Calculated properties

## MoO2F2* + Si* → MoO2F* + SiF* on Mo(110) (10.7 Si/nm² precoverage), periodic surface cell of 1.12 square nanometres
rev-vdW-DF2 results
remark: this method missed its lab check on clean surfaces' barriers; the surface itself rearranges; an adsorbed state may be short-lived
activation barrier from the separately adsorbed reactants: 0.49 eV

## HfBr2* + H* -> HfBr* + HBr* on Hf/N-terminated HfN (100)
r2SCAN+rVV10//rev-vdW-DF2 results
remark: the same calculation in rev-vdW-DF2 missed its lab check; a lower path, on which other bonds change too, may exist; freeing the products takes more than this barrier; a reactant or product has no intact minimum
activation barrier from the separately adsorbed reactants: 3.77 eV

## reaction Ir(EtCp)(chd)* + O* → Ir(cyclo[C(CHCH3)CHCHCHCH])(chd)* + OH* on Ir(111) precovered with 5.0 O per nm², 1.61 nm² cell, chd: 1,3-cyclohexadiene
r2SCAN+rVV10//rev-vdW-DF2 results
remark: the same calculation in rev-vdW-DF2 missed its lab check on clean surfaces' barriers; an adsorbed state may be short-lived
activation barrier from the separately adsorbed reactants: 1.28 eV

## reaction Ru(C2H5)Cp(CO)2* + O* → Ru(C2H4)Cp(CO)2* + OH* on Ru(0001) precovered with 7.5 O per nm², periodic surface cell of 1.59 square nanometres
RPBE//rev-vdW-DF2 results
remark: an adsorbed state may be short-lived
activation barrier from the separately adsorbed reactants: 2.30 eV

## the reaction Rh(CH2CHCH2)3* + O* → Rh(CH2CHCH2)2(CH2CHCH)* + OH* on Rh(211) precovered with 7.9 O per nm², 1.78 nm² cell
rev-vdW-DF2 results
remark: this method missed its lab check on clean surfaces' barriers; the layer rearranges into a higher form than its reference, and a lower one may exist; the barrier may be far too high, as the path may not begin at the reactant's lowest pose
activation barrier from the separately adsorbed reactants: 1.32 eV

## Si2H6_ads + Cl_ads → SiH3SiH2_ads + HCl_ads on the NiSi(010) surface (axes b < a < c) terminated by both Ni and Si
rev-vdW-DF2 results
remark: this method missed its lab check; an adsorbate has partly split; the barrier may be far too high, as the path may not begin at the reactant's lowest pose
activation barrier from the separately adsorbed reactants: 1.29 eV

## reaction Ru(EtCp)* + H* → Ru* + EtCpH* on Al/Ru-terminated RuAl(110), EtCpH: 1-ethylcyclopentadiene
r2SCAN+rVV10//rev-vdW-DF2 results
remark: the same calculation in rev-vdW-DF2 missed its lab check; DFT didn't follow the whole path; the slab's lower magnetic state isn't used
activation barrier from the separately adsorbed reactants: 2.32 eV

## the reaction CH3NC(CH3)O* + O* → CH3C(O)NCH2* + OH* on Ni(111)
RPBE//rev-vdW-DF2 results
remark: the program warned about an electronic state
activation barrier from the separately adsorbed reactants: 1.53 eV